At the r2SCAN meta-GGA level, interstitial B in amorphous TiO2 (mean over sites) (remark: the same calculation in HSE06 failed its lab check; a learned potential made the glass) shows a transition level above valence band (+3/+2) of 2.70 eV, a transition level above valence band (+2/+1) of 2.86 eV and a transition level above valence band (+3/+1) of 2.77 eV.

According to HSE06 hybrid DFT, Pd on Si's site in diamond cubic Si in Fd-3m (remark: further charges may be stable) has a transition level above valence band (0/-1) of 0.97 eV and a transition level below conduction band (0/-1) of 0.18 eV. Measurements on Si (Fd-3m) find a defect level above the valence band of 0.34 eV (for Pd, acceptor, deep level) and a defect level below the conduction band of 0.22 eV (single crystal, for Pd, acceptor).

At the HSE06 hybrid DFT level, Si vacancy in Cu2MgSiS4 in I-42m shows a transition level above valence band (-3/-4) of 2.44 eV.

According to r2SCAN with HSE06 band edges, interstitial Si in Si5O(PO4)6 in R-3 has a transition level above valence band (+4/+2) of 0.56 eV.